Simulation summary

HSE06 run on gallium nitride, lithium–germanium complex (Li_Ga–Ge_Ga), charge 0, spin 1/2, about Cs symmetry, nucleus: N with 4 Ga at 1.94 to 1.96 Å, 2.99 Å from the atom with the most spin, mean of 2 alike finished: principal component of A(¹⁴N) with the smallest absolute value = 1.68 MHz, principal component of A(¹⁴N) with the second-largest magnitude = 1.72 MHz, largest-magnitude principal component of the nitrogen-14 hyperfine interaction = 9.21 MHz, core-polarization correction to the ¹⁴N Fermi-contact hyperfine coupling = -2.39 MHz
r2SCAN run on amorphous In-Ga oxide (In:Ga = 3:1), O atom (bonded to 2 In and 1 Ga; to 3 In and 1 Ga without the defect; 2.52 Å from the defect) at an O vacancy with one H 3.7 Å away (charge -1; as H on metal; the missing O was bonded to 2 In and 1 Ga; the metals nearest to the vacant site are In at 2.0 Å, In at 2.0 Å, In at 3.4 Å, In at 3.4 Å and In at 3.5 Å) (remark: such values missed their lab check; a learned potential made the glass; metals trap two of the electrons, and in HSE06 such forms are almost never as stable as charge +1) finished: ¹⁷O QCC (C_Q) = 3.45 MHz, η (EFG) = 0.32
r²SCAN on r²SCAN+rVV10 geometries run on 2H-WSe2 (P63/mmc) with Br on 2.08% of the Se sites (6.7×10²⁰ cm⁻³), bulk layered crystal, periodic array of neutral dopants, at the undoped r2SCAN+rVV10 lattice, no spin-orbit coupling (remark: the same calculation in HSE06 missed its lab check; the sampled k-points may miss some valleys) finished: electron optical effective mass = 0.647 m_e, ωp (unscreened) = 1.20 eV
r²SCAN on HSE06 geometries run on wurtzite ZnO (P63mc), Bi on Zn's site, charge +2, spin 1/2, about C3v symmetry, nucleus: O with 4 Zn at 1.98 to 2.07 Å, 3.16 Å from the atom with the most spin (remark: in a test radical the isotropic part was over 25% off the all-electron value) finished: isotropic ¹⁷O hyperfine constant A_iso = -3.87 MHz, anisotropic ¹⁷O hyperfine coupling constant b (A∥ = a + 2b) = -2.77 MHz